| Formula | Space group | Case | Method | Remark | Result |
|---|---|---|---|---|---|
| HfSiO₄ (hafnium silicate) | I4₁/amd, #141 | Si-H pair (Si_{Hf}–Hᵢ), charge -1, C1 symmetry, local vibrational mode: the 3rd highest of 4, mostly of atoms other than the defect's H and Si, in a phonon gap | PBEsol at r2SCAN's lattice | its lab check passed, but had no case like this | vibrational frequency in the harmonic approximation 818 cm-1 |
| loss of H₂O from HfF₄(OH₂) to give HfF₄ in the gas phase | - | - | B2GP-PLYP-D3(BJ)//ωB97X-D3(BJ) | not checked against measurements | 0 K bond dissociation energy 0.76 eV |
| Ir (iridium) | Fm3̄m, #225 | close-packed step with a triangular microfacet (type B) between (111) terraces, vicinal (331), 5.5 Å terraces, step height 1 ML, no reconstruction, Ir site with CN = 7 for r_cut = 3.25 Å | DFT (PBEsol) | - | outward displacement from the bulk position normal to the vicinal surface -0.15 Å; mean bond-length relaxation (d − d_bulk)/d_bulk -2.4 %; occupied d-band center relative to the Fermi level -2.92 eV |
| gas-phase dissociation ZrF4(PMe3) → ZrF4 + PMe3 | - | - | r2SCAN-D4//ωB97X-D3(BJ) | not checked against measurements | 0 K bond dissociation energy 0.85 eV |